Calculated properties

At the PBEsol level, wz-Al0.83Sc0.17N with a cation-site Ga concentration of 16.7% (cell relaxed to zero stress, single Al32Sc8Ga8N48 SQS, lowest-energy polarization inversion path found with no imposed uniformity, 48 f.u.) (remark: not checked against measurements) shows a polarization reversal barrier of 76.4 meV per formula unit.

According to LAK on r2SCAN geometries, an In atom (neighbours O at 2.12, 2.13, 2.15, 2.16 and 2.28 Å; nearest metal In at 3.08 Å; 2.23 Å from the defect) at an O vacancy (charge +1; the missing O was bonded to 2 In and 1 Ga; nearest metals In at 1.9 Å, Ga at 2.2 Å, In at 2.2 Å, Zn at 3.8 Å and In at 3.9 Å) in In-Ga-Zn oxide (amorphous, 2:1:1 metal atomic ratio) (remark: not checked against measurements; a learned potential made the glass; the isotropic part lacks core polarization; this form is never the stable one in HSE06) has an isotropic hyperfine interaction with the indium-115 nucleus of 36.0 MHz, a ¹¹⁵In HFCC (smallest-magnitude principal component) of 19.0 MHz, a principal hyperfine parameter A_ii of ¹¹⁵In (second largest in magnitude) of 20.0 MHz and a ¹¹⁵In hyperfine coupling tensor principal component (largest in magnitude) of 68.0 MHz.